1. bare (110)-oriented molybdenum surface, surface Mo atom (bonded to 10 Mo, and to C of the adsorbate; level with the adsorbate-free surface's top heavy atom; one of 3 alike) beside the adsorbed product of the step ZnEt* → Zn* + Et* (earlier: ZnEt2 dissociates at its bond to Et), surface coverage 0.89 nm⁻²: r²SCAN+rVV10 (remark: the product may have lower forms) length of the shortest molybdenum–molybdenum bond 2.65 Å, max. Mo-Mo bond distance 3.17 Å, Mo–C(ads) bond length 2.47 Å